Calculated properties

Q: What does MACE-MPA-0 (machine-learned potential) give for Cd4Mg2S3Se3 in P-3m1?
A: The bulk modulus is 63 GPa.

Q: What does LDA give for TiTaCN in R3m (pressure: 6 GPa)?
A: The lattice parameter along the a axis is 3.032 Å, the length of lattice vector c is 14.89 Å, the ρ is 10.71 g/cc, the average distance from each atom to its closest neighbor is 2.125 Å, the min. C–1NN distance is 2.096 Å and the maximum first-shell bond length around carbon is 2.150 Å.

Task: estimate the r2SCAN+rVV10 result for InGa3Se3S in P3m1.
Answer: atomic volume 24.9 Å³ per atom

Q: What does PBE give for LiRhPtBi in F-43m (pressure: 9 GPa)?
A: The Fermi-surface average of v_F is 3.080 10⁵ m/s.

Q: What does PBE+D3(BJ) give for Al4Te2SeS in P3m1 (in the unit cell of Ga4Te2SeS)?
A: The G_VRH is 19.61 GPa, the Hill-averaged Young's modulus is 49.24 GPa, the C11 is 80.73 GPa, the C12 is 23.22 GPa and the C13 is 17.04 GPa.

When unstrained In2S3 (γ, P-3m1) is measured, a = 3.8, c = 9.04 Å (high-temperature modification). When unstrained In2S3 (γ, layered, P-3m1) is measured, the density is 4.8 g/cm³ (stabilised with Sb).
Q: What does PBE+D3(BJ) give for γ-indium sulphide ((0001)-plane biaxial strain: -2%)?
A: The lattice parameter along the a axis is 3.732 Å, the length of lattice vector c is 9.098 Å, the ρ is 4.931 g/cc, the average distance from each atom to its closest neighbor is 2.563 Å, the min. S–1NN distance is 2.503 Å and the maximum first-shell bond length around sulfur is 2.803 Å.

Task: estimate the MACE-MPA-0 (machine-learned potential) result for HfW2VO8 in P2/m.
Answer: bulk modulus 172 GPa

Task: estimate the r2SCAN result for TiMoN2 in P-3m1 (+1.5% biaxial strain in the (0001) plane, other dimensions held).
Answer: Fermi-surface average of v_F 3.373 10⁵ m/s, E_strain 9.154 meV atom⁻¹ and mean in-plane stress σ_∥ (positive = tensile) 10.14 GPa